WO3 (Pbcm) was studied in r²SCAN shifted to the HSE06 gap, where its real part of the refractive index for E ∥ a at 589 nm equals 2.28, its n (E ∥ b, λ = 589 nm) equals 2.32 and its refractive index along the c axis at 589 nm equals 2.45. As measured, WO3 (P21/c) has a refractive index of 2.5 (single crystal, 298 K, mean of principal indices, modified Chaulnes method).
Within HSE06, LiTlPdO4 (Imma) is found to have a calculated band gap of 2.41 eV.
Ba2Ag4GeSb3 (P-4m2) was studied in r²SCAN+rVV10, where its plasma frequency equals 2.64 eV, its Fermi-surface rms average of vF equals 4.64 ×10⁵ m/s, its ρλ equals 34.9 ×10⁻¹⁶ Ω m², its lowest Drude plasma frequency equals 2.14 eV, its largest principal value of ωp equals 2.85 eV and its electrical resistivity times electron mean free path (ρ·λ) for transport along the best axis equals 30.0 ×10⁻¹⁶ Ω m².
The Mössbauer hyperfine parameters of 121Sb in Pd4PtSb2 (P4/mmm) was studied in r2SCAN, where its ⟨δ⟩ relative to InSb equals 1.39 mm/s.